{"compound": "Cu6MnTaSe8", "space_group": "F-43m", "method": "r²SCAN", "free path beyond which half of the heat is carried at 300 K by the Boltzmann equation in r2SCAN [nm]": 130.5, "share of the heat-carrying phonons' scattering that is by four-phonon collisions at 300 K by the Boltzmann equation in r2SCAN [%]": 16.0}
{"compound": "TiIrO4", "space_group": "Cmmm", "method": "r²SCAN", "energy of formation [eV/atom]": -2.07}
{"compound": "(111) η-Mo3Mn3C surface", "method": "r²SCAN", "surface energy [J/m2]": 2.37}
{"compound": "Mn2Ge", "space_group": "P63/mmc", "method": "r2SCAN+DMFT at 600 K with a fixed double counting, paramagnetic, from the conductivity under 0.5 eV", "plasma energy of the conductivity under 0.5 eV by DMFT [eV]": 3.47}
{"compound": "Cr8O21", "space_group": "P-1", "method": "r²SCAN", "largest atomic moment [μB]": 2.17, "magnetisation [T]": 0.00, "lead of parallel spins over the best other order [meV per magnetic atom]": -27}
{"compound": "SrLuCuSe3", "space_group": "Cmcm", "system": "(001) surface", "method": "r²SCAN", "surface energy [J/m2]": 0.60}
{"compound": "KGdCuO3", "space_group": "Immm", "method": "r2SCAN+U with independent particles and r2SCAN+U's gap, at long wavelengths", "long-wave birefringence by independent particles": 0.242, "long-wave refractive index by independent particles": 2.13}
{"compound": "CdGa9Sb9Se", "space_group": "R3m", "method": "r2SCAN with independent particles and HSE06's gap, at long wavelengths", "long-wave birefringence by independent particles": 0.021, "long-wave refractive index by independent particles": 3.54}
{"compound": "LiZn2GaS4", "space_group": "I-42m", "method": "Boltzmann equation in r2SCAN", "share of the lattice thermal conductivity that is tunnelling between modes at 300 K by the Boltzmann equation in r2SCAN [%]": 0.72, "ratio of the best direction's lattice thermal conductivity to the worst's at 300 K by the Boltzmann equation in r2SCAN": 1.09, "lattice thermal conductivity in its worst direction at 300 K by the Boltzmann equation in r2SCAN [W/(m K)]": 15.07, "mean width of the phonons, as a share of their frequency, at 300 K by the Boltzmann equation in r2SCAN [%]": 1.06, "mean lattice thermal conductivity in r2SCAN at 300 K [W/(m K)]": 15.5}
{"compound": "CrNi6In", "space_group": "P4/mmm", "method": "r2SCAN, with independent particles", "film's extinction coefficient k at 248 nm": 1.88, "film's refractive index n at 248 nm": 1.64}
{"compound": "Rb2GeS3", "space_group": "C2/m", "method": "Boltzmann equation in r2SCAN+rVV10", "share of the lattice thermal conductivity that is tunnelling between modes in r2SCAN with dispersion forces at 300 K [%]": 21.57, "ratio of the best direction's lattice thermal conductivity to the worst's at 300 K by the Boltzmann equation in r2SCAN": 1.68, "lattice thermal conductivity in its worst direction at 300 K by the Boltzmann equation in r2SCAN [W/(m K)]": 0.52, "mean width of the phonons, as a share of their frequency, in r2SCAN with dispersion forces at 300 K [%]": 6.0, "mean lattice thermal conductivity at 300 K by the Boltzmann equation in r2SCAN [W/(m K)]": 0.70}
{"compound": "ScV2Al4", "space_group": "I4/mmm", "system": "wavelength: 633, thickness: 10", "method": "PBEsol, from the optical spectrum", "plasma energy of the free electrons [eV]": 3.34}
{"compound": "beta-calcium nitride", "method": "strained cells' levels (r2SCAN, without spin-orbit coupling)", "holes' deformation potential [eV]": 3.2}
{"compound": "beta-aluminum titanate", "observed": "density 3.73 g/cm³ (298 K)", "method": "HSE06+D3", "theoretical least direct gap [eV]": 5.13, "density [g/cm³]": 3.81, "energy above competing phases [meV/atom]": 36}
{"compound": "ScRu4Sn3", "space_group": "I4/mmm", "method": "Eliashberg theory (on r2SCAN's linear response, with PBEsol's spin-orbit correction)", "Sommerfeld coefficient γ in r2SCAN, with any correction for spin-orbit coupling [mJ/(mol K²)]": 3.76, "superconducting temperature by anisotropic Eliashberg theory in r2SCAN, with any correction for spin-orbit coupling [K]": 0.0, "electron-phonon coupling λ": 0.07, "superconducting temperature by isotropic Eliashberg theory [K]": 0.0, "product of λ and the phonons' mean square energy in r2SCAN, with any correction for spin-orbit coupling [meV²]": 35, "logarithmic mean energy of the phonons that couple in r2SCAN, with any correction for spin-orbit coupling [meV]": 19.1}
{"compound": "BiInS2", "space_group": "Pmc21", "method": "r2SCAN+rVV10", "density [g/cm³]": 6.34, "energy above competing phases [meV/atom]": 150, "cohesive energy [eV/atom]": 3.27}
{"compound": "pyrite-type rhodium diselenide", "method": "r2SCAN with the coupling to phonons", "Sommerfeld coefficient γ in r2SCAN, with any correction for spin-orbit coupling [mJ/(mol K²)]": 10.17}
{"compound": "Zr5O2N", "space_group": "C2/c", "method": "r²SCAN", "bulk modulus [GPa]": 183}
{"compound": "Y2W2O7", "space_group": "I41/a", "method": "derived from Berry phases for the Born charges (r2SCAN+U)", "largest principal Born charge of W [e]": 6.05}
{"compound": "Mg2(BO3)F", "space_group": "Pnma", "method": "HSE", "lattice thermal conductivity along a at 300 K by the Boltzmann equation in HSE06 [W/(m K)]": 7.40, "lattice thermal conductivity along b at 300 K by the Boltzmann equation in HSE06 [W/(m K)]": 10.88, "lattice thermal conductivity along c at 300 K by the Boltzmann equation in HSE06 [W/(m K)]": 6.61, "free path beyond which half of the heat is carried at 300 K by the Boltzmann equation in HSE06 [nm]": 18.3, "mean lattice thermal conductivity with one isotope of each element at 300 K by the Boltzmann equation in HSE06 [W/(m K)]": 8.46, "share of the heat-carrying phonons' scattering that is by four-phonon collisions at 300 K by the Boltzmann equation in HSE06 [%]": 7.7}
{"compound": "SbNS2F6", "space_group": "C2/m", "method": "rev-vdW-DF2", "volume [Å³/atom]": 16.9}
{"compound": "(20-1) PbGa4O8 surface", "space_group": "C2/m", "method": "r²SCAN", "surface energy [J/m2]": 0.79}
{"compound": "ordered Cd0.75Zn0.25S", "space_group": "I-42m", "method": "HISS", "theoretical band gap by HISS [eV]": 2.80, "theoretical excess of the least direct gap over the band gap by HISS [eV]": 0.00}
{"compound": "GeNb2O6", "space_group": "C2/c", "method": "r2SCAN with independent particles and G0W0's gap, at 589 nm", "birefringence at 589 nm, if that lies below the direct gap": 0.231, "refractive index at 589 nm, if that lies below the direct gap": 2.43}
{"compound": "NaSn2As2", "space_group": "R-3m", "method": "r2SCAN+rVV10", "density [g/cm³]": 5.35, "energy above competing phases [meV/atom]": -24, "cohesive energy [eV/atom]": 3.16, "states at Fermi level [per eV per atom]": 0.30}
{"compound": "Bi3InTe6", "space_group": "R3m", "system": "start: HSE06", "method": "GW (G0W0@HSE06)", "theoretical band gap [eV]": 0.58}
{"compound": "LuCuAs2", "space_group": "P4/nmm", "method": "r²SCAN", "volume [Å³/atom]": 17.9}
{"compound": "CdSb2O6", "space_group": "P-31m", "method": "r²SCAN", "density-of-states mass of the electrons [mₑ]": 0.27, "density-of-states mass of the holes [mₑ]": 12.73, "electrons' least distance to the next band, among the states near their edge [eV]": 4.05, "electron mass in the lightest direction [mₑ]": 0.26, "electron mass in the heaviest direction [mₑ]": 0.31, "distance from the electrons' edge to the other spin's [eV]": 0.00}
{"compound": "ordered Cu3Ta0.5Nb0.5Te4", "space_group": "P-4m2", "method": "r²SCAN", "shear modulus [GPa]": 23, "Young's modulus [GPa]": 57}
{"compound": "Sr2RhGa", "space_group": "R3m", "method": "optB86b-vdW", "density [g/cm³]": 4.52, "energy above competing phases [meV/atom]": 8, "states at Fermi level [per eV per atom]": 0.71}
{"compound": "ordered K0.5Na0.5MgSi2O5F", "space_group": "C2/m", "method": "GGA-PBEsol", "static permittivity": 7.3}
{"compound": "rocksalt lead polonide", "method": "r²SCAN", "electronic permittivity by r2SCAN": 33.80}